Calculations on U4Te3O4 in I4/mmm with GGA-PBEsol (remark: doubtful) yield a mean density of states in a window of roughly ±0.4 eV centred on E_F of 1.761 states/eV per atom and a spin polarization near the Fermi level of 93.74 %. With GGA-PBEsol, we obtain for orthorhombic Zr2Cr2CN3 in Imm2 (in the ferromagnetic phase) a mean density of states in a window of roughly ±0.4 eV centred on E_F of 0.530 states/eV per atom, a spin polarization near the Fermi level of -0.28 % and a largest on-site spin moment of 0.542 Bohr magnetons.